First-principles data

| formula | case | theory | remark | average reaction energy per adsorbate (uncoated surface and gas as reference, negative = favourable) [eV] |
|---|---|---|---|---|
| bare Ag(111) surface | ordered monolayer of the alkyne C6H10 (R-C≡CH → RCC* + ½ H2, R = butyl), 5.56 molecules per square nanometre, with 2 in the computational cell | optB88-vdW on rev-vdW-DF2 geometries | not checked against measurements | -0.45 |
| pristine m-ZrO2(-111) | ordered monolayer of the thiol C6H5F9S (R-SH → RS* + H*, R = 1H,1H,2H,2H-perfluorohexyl, H* on a surface anion), 2.25 molecules per square nanometre, with 1 in the computational cell | r2SCAN+rVV10 on rev-vdW-DF2 geometries | not checked against measurements | -2.21 |